(010) marcasite-type As2Ru surface, d_slab = 6.2 Å by DFT (PBEsol) -> calculated band gap 0.0 eV [experiment: bulk As2Ru (Pnnm): optical gap 0.8 eV (powder, 295 K, approximate, diffuse reflectance)]